When Rh5 Si1 Ti2 [Pbam] is calculated with DFT-PBEsol, the density of states within about 0.4 eV of the Fermi level is 0.401 states/eV per atom, the shear modulus (Hill average) is 112.5 GPa, the Young's modulus (Hill average) is 293.7 GPa and the Poisson's ratio (Hill average) is 0.305.
When Cd substituting for Al (next to 2 Ag and 10 Al) in Ag5Al6 [C2/m] (1 in 18) is calculated with DFT-PBEsol (remark: doubtful), the substitution energy is 0.51 eV.
When an ultrathin sheet of S4 Sn1 Zr1 [Cm] (4 layers) is calculated with TM, the calculated band gap is 0.48 eV.
When Cd replacing Bi (Cd(Bi)) in Bi1 Cu4 Mg1 [F-43m] (1 in 4) is calculated with SG4 (remark: doubtful), the substitution energy is -0.68 eV.
We ran DFT-HSE06 on a neutral As antisite on the Ga site (As(Ga)) (site 1 of 3) in Al2 As6 Ga3 In1 [Pm] (48-atom cell) and found that its mean outward shift of the defect site's first shell of neighbours is 0.125 Å and its largest shift of a host atom is 0.188 Å.
We ran r2SCAN+SOC on Mo1 Ta6 W1 (100) [I4/mmm] (4.6 Å film) (remark: doubtful: it includes the strain energy of another functional's geometry) and found that its surface energy is 2.81 J/m2.
When Hf1 La1 N3 Nb1 [P2_1/m] is calculated with DFT-r2SCAN, the lattice constant a is 5.754 Å, the lattice constant b is 3.313 Å and the lattice constant c is 8.579 Å.
We ran r2SCAN+SOC on Cu replacing Ag (Cu(Ag)) in Ag2 Au2 Sr1 [I4/mmm] (1 in 10) and found that its density of states within about 0.4 eV of the Fermi level is 0.327 states/eV per atom.